## K₄CuAgSbBi in Cm
HSE06 results
remark: doubtful: it includes the strain energy of another functional's geometry
energy of mixing from K4Cu2SbBi and K4Ag2SbBi in the Amm2 structure: 0.689 meV/atom